Compound; Case; Theory; Remark; Result
amorphous InGaZnO4 quenched at 3 K/ps; "In atom (neighbours O at 2.09, 2.14, 2.20, 2.24, 2.27 and 2.58 Å; nearest metal Ga at 3.14 Å; 4.97 Å from the defect) at an O vacancy holding one H (charge 0; as H on metal; the missing O was bonded to 1 In, 1 Ga and 1 Zn; nearest metals Ga at 2.0 Å, In at 2.0 Å, Zn at 2.1 Å, Zn at 2.8 Å and Ga at 3.0 Å)"; r²SCAN; "a learned potential made the glass; it may ionize in a larger cell; this form is never the stable one in HSE06"; "net s spin on the atom (in its PAW sphere) 0.005 electrons; net p spin on the atom (in its PAW sphere) 0.000 electrons; net d spin on the atom (in its PAW sphere) 0.000 electrons"
the reaction Al(CH3)2* + RuCl4* → Al(CH3)2Cl* + RuCl3* on Al-terminated RuAl(100); -; rev-vdW-DF2; -; "Ru-Cl distance in the transition state (breaking bond) 2.71 Å; Al-Cl distance in the transition state (forming bond) 2.71 Å; magnitude of the transition state's imaginary frequency (rigid slab) 170 cm-1; net Bader charge on the adsorbate in the transition state -2.63 e; zero-point correction to the forward barrier -0.02 eV"
monoclinic (P21/c) Hf0.5Zr0.5O2 with La on 6.25% of the cation sites and P on 6.25% of the cation sites; stress-free, one quasi-random Hf14Zr14La2P2O64 cell; r²SCAN+rVV10; -; "effective coordination number of La 6.2; mean bond length of La 2.366 Å; effective coordination number of Hf 6.3; mean bond length of Hf 2.113 Å; effective coordination number of Zr 6.5; mean bond length of Zr 2.137 Å"
O at an interstitial site in amorphous In-Ga oxide (In:Ga = 1:1 at. ratio); site whose q = 0 relaxed structure is a peroxide, cation distances 1.93 Å (Ga) and 1.94 Å (Ga) for one O, 1.98 Å (Ga) and 2.15 Å (In) for the other; HSE06 (relaxed in HSE06); "a learned potential made the glass; not checked against measurements, and a related check on crystals missed; one site in one model; includes a lasting rearrangement of the glass"; effective correlation energy U -0.25 eV